According to r2SCAN+D4, Mo₂CF₂ in P3̄m1, No. 164 has a density of 6.73 g/cm3 and an E_compound − E_competing phases of 239 meV per atom.